formula, system, functional, remark, result
amorphous InGaZnO4 of low density (5.24 g/cm³), "O atom (bonded to 2 In and 1 Zn; 3.51 Å from the defect) at an O vacancy holding one H (charge +1; as H on metal; the missing O was bonded to 1 In, 1 Ga and 1 Zn; nearest metals Ga at 1.5 Å, Zn at 2.4 Å, In at 3.3 Å, Zn at 3.4 Å and Zn at 3.4 Å)", r2SCAN meta-GGA, such values missed their lab check; a learned potential made the glass, NQCC C_Q for ¹⁷O 3.69 MHz; quadrupolar asymmetry parameter η_Q 0.60
"hydroxylated α-cristobalite SiO₂(101) (single silanols, 4.9 OH/nm²)", "band of the C-C stretch of CH bonded to two C and Hf (mixed with the rock of CH3 bonded to N; skeletal bend at Hf bonded to five C, two N and O; the lower in wavenumber of 2 such; one mode per cell) at the reacting site before the step O-Hf(C5H5)(NMe2)2* → O-HfH(C5H5)(NMe2)* + MeN=CH2 (earlier: HfCp(NMe2)3 binds at O-H and loses NMe2 as HNMe2), A_cell = 1.6 nm²", rev-vdW-DF2, such values missed their lab check in r2SCAN+rVV10, harmonic frequency ω 1124 1/cm